Computed values

We ran EAM (force field) on orthorhombic Ag3CoNi4 in Cmmm, No. 65 (remark: doubtful: the cell and its end members may not have kept one structure) and found that its energy relative to the composition-weighted average of Ni5Ag3 and Co5Ag3 in their Cmmm forms is -0.046 meV/atom.